DFT (r2SCAN) gives H diffusion along the coincidence interface of Cu(111) with N-terminated wurtzite AlN(000-1) (matched at 13:9 surface cells, rotated by 13.9°, AlN strained by -2.2% and -2.2%) (remark: this method missed its lab check; an idealized interface; the cell's two interfaces act on each other across the thin layer) a relative stability of substitutional H (energy above the lowest-energy H state there) of 0.00 eV.
DFT (r2SCAN) predicts that H diffusion along the coincident-site Ir(111)/TaN(0001) heterointerface (N-terminated, WC-type TaN) (matched at 16:13 surface cells, rotated by 13.9°, TaN strained by 2.7% and 2.7%) (remark: this method missed its lab check; an idealized interface) has a relative stability of substitutional H (energy above the lowest-energy H state there) of 0.00 eV and a ΔE(H_i) relative to the most stable H state there of 0.24 eV.
rev-vdW-DF2 gives H diffusion along the coincidence interface of Cu(111) with two sheets of graphene (matched at 12:13 surface cells, rotated by 16.1°, graphene strained by -1.5% and -1.5%) (remark: the same calculation in r2SCAN missed its lab check; an idealized interface) a relative stability of substitutional H (energy above the lowest-energy H state there) of 0.89 eV and a ΔE(H_i) relative to the most stable H state there of 0.00 eV.
DFT (r2SCAN) gives H diffusion in bulk Mo (remark: this method missed its lab check) a relative stability of substitutional H (energy above the lowest-energy H state there) of 2.03 eV and a ΔE(H_i) relative to the most stable H state there of 0.00 eV.
r2SCAN+rVV10 predicts that H diffusion along the coincidence interface of Ru(0001) with two sheets of graphene (matched at 13:16 surface cells, rotated by 13.9°, graphene strained by -1% and -1%) (remark: the same calculation in r2SCAN missed its lab check; an idealized interface) has a relative stability of substitutional H (energy above the lowest-energy H state there) of 1.04 eV and a ΔE(H_i) relative to the most stable H state there of 0.00 eV.
RPBE gives diffusion of hydrogen along the Σ3 (111)[11̄0] symmetrical tilt grain boundary in face-centered cubic copper (remark: the same calculation in r2SCAN missed its lab check) a relative stability of substitutional H (energy above the lowest-energy H state there) of 0.78 eV and a ΔE(H_i) relative to the most stable H state there of 0.00 eV.